DFT results

* K2In3Cl8 (potassium indium chloride) in C2/m: r2SCAN+rVV10 unscreened plasma frequency 1.26 eV, r.m.s. Fermi speed 3.19 ×10⁵ m/s, ρλ 98.3 ×10⁻¹⁶ Ω m², plasma frequency along the direction where it is lowest 0.07 eV, highest plasma frequency ωp in any direction 2.16 eV, best-axis ρλ 33.4 ×10⁻¹⁶ Ω m²